Computed values

We ran optB88-vdW//rev-vdW-DF2 on the reaction Ti(N(CH3)2)2Cl2* + AlH(CH3)2* → Ti(N(CH3)2)2Cl* + AlH(CH3)2Cl* on Al-terminated Al3Ti(110) (remark: the same calculation in rev-vdW-DF2 missed its lab check; the program warned about an electronic state) and found that its activation barrier from the separately adsorbed reactants is 0.56 eV.
When the reaction MoCl4* + B* → MoCl3* + BCl* on Mo(110) is calculated with r2SCAN+rVV10//rev-vdW-DF2 (remark: the same calculation in rev-vdW-DF2 missed its lab check; further bonds break past the saddle; the top lies below the separated reactants or products), the activation barrier from the separately adsorbed reactants is 1.10 eV.
We ran rev-vdW-DF2 on the surface step CH2CHC* + O* → CHCHC* + OH* on the (111) face of rhodium (remark: this method missed its lab check) and found that its activation barrier from the separately adsorbed reactants is 1.34 eV.
When the reaction CoCp2* + H* → Co(Cp)* + CpH* on Co/Si-terminated CoSi(100) is calculated with rev-vdW-DF2 (remark: this method missed its lab check; the path may rise further; only an estimate, as no saddle converged), the activation barrier from the separately adsorbed reactants is 1.71 eV.
When the reaction Cu(Cp)* + O* → Cu* + cyclo[CH(O)CHCHCHCH]* on Cu(111) is calculated with optB88-vdW//rev-vdW-DF2 (remark: the same calculation in rev-vdW-DF2 missed its lab check; the saddle is only one stage's, and another may be higher; DFT didn't follow the whole path), the activation barrier from the separately adsorbed reactants is 0.89 eV.
We ran RPBE//rev-vdW-DF2 on the surface step CHCHCCH* + O* → CHCCHC* + OH* on the (211) face of iridium and found that its activation barrier from the separately adsorbed reactants is 1.28 eV.
We ran r2SCAN+rVV10//rev-vdW-DF2 on the reaction Ru(dmpd)* + O* → Ru(CH3C(CH2)CHC(CH2)CH2)* + OH* on Ru(10-15) (dmpd: 2,4-dimethylpentadienyl) (remark: the same calculation in rev-vdW-DF2 missed its lab check) and found that its activation barrier from the separately adsorbed reactants is 1.84 eV.
When the surface step RhH(PF3)2* + H* → Rh(PF3)2* + H2* on the Al/Rh-terminated (110) face of RhAl is calculated with rev-vdW-DF2 (remark: this method missed its lab check; a much lower path may exist; only an estimate, as no saddle converged), the activation barrier from the separately adsorbed reactants is 1.64 eV.
When the reaction Al(CH3CH(CH2)CH3)3F* + TiF3* → Al(CH3CH(CH2)CH3)2F* + Ti(CH3CH(CH2)CH3)F3* on Al-terminated γ-TiAl(110) is calculated with optB88-vdW//rev-vdW-DF2 (remark: the same calculation in rev-vdW-DF2 missed its lab check), the activation barrier from the separately adsorbed reactants is 0.34 eV.
We ran RPBE//rev-vdW-DF2 on the ε-TaN(10-11) surface reaction Ta(NH2)F(ad) + H(ad) → Ta(NH2)(ad) + HF(ad) (N termination) (remark: freeing the products takes more than this barrier; a much lower path may exist; a reactant or product has no intact minimum) and found that its activation barrier from the separately adsorbed reactants is 3.09 eV.
When the reaction of adsorbed WBr5 with adsorbed BH2 to form adsorbed WBr4 and BH2Br on W(110) is calculated with r2SCAN+rVV10//rev-vdW-DF2 (remark: the same calculation in rev-vdW-DF2 missed its lab check; only an estimate, as no saddle converged), the activation barrier from the separately adsorbed reactants is 0.31 eV.
When the reaction TiI4* + SiCl3* → TiI3* + SiCl3I* on Si-terminated TiSi(210) (axes b < c < a) is calculated with rev-vdW-DF2 (remark: this method missed its lab check; close to its periodic image, so may depend on the cell's size; a lower path, on which other bonds change too, may exist; a much lower path may exist), the activation barrier from the separately adsorbed reactants is 2.49 eV.
When AlI(ad) + H(ad) → Al(ad) + HI(ad) on Al/Ir-terminated IrAl(110) is calculated with RPBE//rev-vdW-DF2 (remark: probably too high; only an estimate, as no saddle converged), the activation barrier from the separately adsorbed reactants is 2.40 eV.
When the reaction Sc(N(CH3)2)* + H* → Sc* + HN(CH3)2* on Al/Sc-terminated Al3Sc(111) is calculated with rev-vdW-DF2 (remark: this method missed its lab check; the saddle is only one stage's, and another may be higher; DFT didn't follow the whole path), the activation barrier from the separately adsorbed reactants is 1.23 eV.
We ran RPBE//rev-vdW-DF2 on Si3H8(ad) + Br(ad) → SiH3SiH2SiH2(ad) + HBr(ad) on TiSi2(021) (C49 phase, Si termination, a < c < b) (remark: an adsorbate has partly split) and found that its activation barrier from the separately adsorbed reactants is 0.97 eV.
When Mo(OH)* + H* → Mo* + H2O* on the silicon-terminated (112) surface of tetragonal MoSi2 is calculated with RPBE//rev-vdW-DF2 (remark: the saddle is only one stage's, and another may be higher; DFT didn't follow the whole path), the activation barrier from the separately adsorbed reactants is 1.72 eV.
We ran optB88-vdW//rev-vdW-DF2 on the surface step Ti(NH)Cl2* + H* → Ti(NH)Cl* + HCl* on the N/Ti-terminated (100) face of TiN (remark: the same calculation in rev-vdW-DF2 missed its lab check; the path may rise further; a much lower path may exist; only an estimate, as no saddle converged; a reactant or product has no intact minimum) and found that its activation barrier from the separately adsorbed reactants is 2.64 eV.
When the elementary step *RhCl3 + *SiH3 → *RhCl2 + *SiH3Cl on the Si-terminated RhSi(011) surface (MnP structure, b < a < c) is calculated with rev-vdW-DF2 (remark: this method missed its lab check; further bonds break past the saddle; the top lies below the separated reactants or products), the activation barrier from the separately adsorbed reactants is 0.17 eV.
When RuCl2(CO)3* + H* → RuCl(CO)3* + HCl* on Ru/Si-terminated CsCl-type RuSi(110) is calculated with r2SCAN+rVV10//rev-vdW-DF2 (remark: the same calculation in rev-vdW-DF2 missed its lab check), the activation barrier from the separately adsorbed reactants is 1.13 eV.
When the reaction Cu(CH3)* + H* → Cu* + CH4* on Al-terminated θ-CuAl2(001) is calculated with RPBE//rev-vdW-DF2 (remark: the saddle is only one stage's, and another may be higher; a lower minimum lies just before the saddle; DFT didn't follow the whole path), the activation barrier from the separately adsorbed reactants is 0.77 eV.
When PtF6(ad) + H(ad) → PtF5(ad) + HF(ad) on PtSi(011) (Si termination, b < a < c) is calculated with RPBE//rev-vdW-DF2 (remark: the path may rise further; only an estimate, as no saddle converged; further bonds break past the saddle), the activation barrier from the separately adsorbed reactants is 1.14 eV.